Calculated properties

HSE06 gives a W-for-In substitution neighboring a Ga vacancy (W_In–V_Ga) in monoclinic InGaZnO4 (IGZO) in P2/m, monoclinic (Ga and Zn ordered in rows, charge +1, spin 1/2, on the In site with 6 O at a mean 2.19 Å, about C1 symmetry, nucleus: In with 6 O at 2.14 to 2.21 Å, 4.85 Å from the atom with the most spin) (remark: not fully relaxed) a NQCC of ¹¹⁵In of 207 MHz, a η of 0.28 and an integrated spin magnetization in the atom's Voronoi volume of 0.000 electrons. HSE06 gives Fe on In's site in bixbyite In2O3 in Ia-3 (charge 0, spin 5/2, on the In site with 6 O at a mean 2.19 Å, about C2 symmetry, nucleus: In with 6 O at 2.13 to 2.24 Å, 3.82 Å from the atom with the most spin, mean of 2 alike) a NQCC of ¹¹⁵In of 145 MHz, a η of 0.74, an integrated spin magnetization in the atom's Voronoi volume of 0.002 electrons, a p contribution to the site's PAW-sphere spin magnetisation of 0.001 electrons and a d-projected spin magnetization within the atom's PAW sphere of 0.001 electrons.